DFT results

## YAu4Cu2 [I4/mmm]
DFT (r2SCAN) results
optical reflectance for 589 nm light: 62.99 %
refractive index n (λ = 589 nm): 2.025
absorption index k at 589 nm: 3.568
refractive index n (λ = 193 nm): 1.207
absorption index k at 193 nm: 1.824

## Al3BNP3 [Cm], under biaxial strain of +2% in the (010) plane, other dimensions fixed
DFT-PBEsol results
optical reflectance for 589 nm light: 32.94 %
refractive index n (λ = 589 nm): 3.662
absorption index k at 589 nm: 0.330
refractive index n (λ = 193 nm): 1.646
absorption index k at 193 nm: 2.658

## Pd3Al [I4/mmm]
r2SCAN-L results
optical reflectance for 589 nm light: 62.24 %
refractive index n (λ = 589 nm): 2.624
absorption index k at 589 nm: 3.829
refractive index n (λ = 193 nm): 1.434
absorption index k at 193 nm: 1.395

## V7Ru [I4/mmm]
DFT-PBEsol results
optical reflectance for 589 nm light: 63.24 %
refractive index n (λ = 589 nm): 3.559
absorption index k at 589 nm: 4.236
refractive index n (λ = 193 nm): 0.816
absorption index k at 193 nm: 2.378

## W2Ir3Zn [P4/mmm]
DFT (r2SCAN) results
optical reflectance for 589 nm light: 57.96 %
refractive index n (λ = 589 nm): 4.370
absorption index k at 589 nm: 3.570
refractive index n (λ = 193 nm): 1.490
absorption index k at 193 nm: 2.532

## IrRh6In [P4/mmm], +1.5% uniaxial strain along [001]
DFT-PBEsol results
optical reflectance for 589 nm light: 76.90 %
refractive index n (λ = 589 nm): 2.421
absorption index k at 589 nm: 5.497
refractive index n (λ = 193 nm): 0.967
absorption index k at 193 nm: 1.878

## InGaAl4Bi4P2 [Cm]
DFT (r2SCAN) results
optical reflectance for 589 nm light: 40.35 %
refractive index n (λ = 589 nm): 4.105
absorption index k at 589 nm: 1.211
refractive index n (λ = 193 nm): 0.939
absorption index k at 193 nm: 2.233

## MnP-type MoAs
MGGAC results
optical reflectance for 589 nm light: 46.40 %
refractive index n (λ = 589 nm): 3.194
absorption index k at 589 nm: 2.499
refractive index n (λ = 193 nm): 2.092
absorption index k at 193 nm: 2.617

## Ti2NbMn3 [P4/mmm], -0.75% uniaxial deformation along [001]
DFT (r2SCAN) results
optical reflectance for 589 nm light: 56.96 %
refractive index n (λ = 589 nm): 5.075
absorption index k at 589 nm: 3.203
refractive index n (λ = 193 nm): 0.742
absorption index k at 193 nm: 2.678

## Ga5Bi2AsSb2 [I-4m2]
DFT-PBEsol results
optical reflectance for 589 nm light: 41.20 %
refractive index n (λ = 589 nm): 3.663
absorption index k at 589 nm: 1.782
refractive index n (λ = 193 nm): 0.741
absorption index k at 193 nm: 2.197

## CrRh2Pb [I4/mmm], +2% biaxial strain in the (001) plane
revTPSS results
optical reflectance for 589 nm light: 64.72 %
refractive index n (λ = 589 nm): 3.539
absorption index k at 589 nm: 4.418
refractive index n (λ = 193 nm): 1.665
absorption index k at 193 nm: 1.966

## CaHgGe [Pnma]
DFT (r2SCAN) results
optical reflectance for 589 nm light: 58.73 %
refractive index n (λ = 193 nm): 1.089
absorption index k at 193 nm: 1.778

## Sb4GaN4As [I-4m2], on the lattice of In4GaN4As
DFT (r2SCAN) results
optical reflectance for 589 nm light: 47.75 %
refractive index n (λ = 589 nm): 2.497
absorption index k at 589 nm: 2.624
refractive index n (λ = 193 nm): 1.787
absorption index k at 193 nm: 1.763

## HfNbPtS6 [P3m1], +2% uniaxial deformation along [11-20]
SCAN+rVV10 results
optical reflectance for 589 nm light: 35.58 %
refractive index n (λ = 589 nm): 3.726
absorption index k at 589 nm: 0.895
refractive index n (λ = 193 nm): 2.304
absorption index k at 193 nm: 1.753

## 4H-Ge [P63/mmc], under +3% shear between [11-20] and [1-100]
DFT-PBEsol results
remark: doubtful: the k-mesh, or the interpolation on it, may be too coarse
optical reflectance for 589 nm light: 49.09 %
refractive index n (λ = 589 nm): 4.869
experimental value: unstrained Ge (Fd-3m): refractive index = 4.02 (infrared range)

## HgSnSeTe [P63mc], external pressure of 3 GPa
rev-vdW-DF2 results
optical reflectance for 589 nm light: 41.02 %
refractive index n (λ = 589 nm): 3.866
absorption index k at 589 nm: 1.594
refractive index n (λ = 193 nm): 1.139
absorption index k at 193 nm: 2.026